DFT results

[PBEsol+SOC] Ni6CoZr (space group P4/mmm): DOS near EF (about ±0.2 eV) = 1.269 states/eV per atom, maximum spin magnetic moment on a single atom = 1.886 μB, largest absolute orbital contribution to an atom's magnetic moment = 0.135 μB
[r2SCAN] SnHfSSe3, sheet: ΔHf = -1.0 eV/atom
[MACE-MPA-0 (machine-learned potential)] AlInPt6 (space group P4/mmm) (remark: without LO-TO splitting): highest optical phonon frequency at Γ = 224 cm^-1
[SCAN] CTe2 (space group Pa-3), under an applied pressure of 2 GPa (remark: doubtful: it includes the strain energy of another functional's geometry): enthalpy difference with respect to the P42/mnm structure = -21.76 meV/atom
[PBEsol+DMFT] Cu2Co5V (space group I4/mmm): long-time d-shell moment in the paramagnet (maximum over sites) = 0.481 μB, max. d-shell μ_inst = 1.851 μB, quasiparticle mass enhancement = 1.708
[PBEsol] Ga3Co4Mg (space group R-3m): ΔHf = -0.2 eV/atom
[PET-OMat-S (machine-learned potential)] Sb2B3N3P2 (space group R3m) (remark: doubtful: it includes the strain energy of another functional's geometry): ΔHf = 0.2 eV/atom
[LDA] Ti2U (space group Fd-3m): lowest zone-center optical phonon frequency (negative if imaginary) = 74.40 cm^-1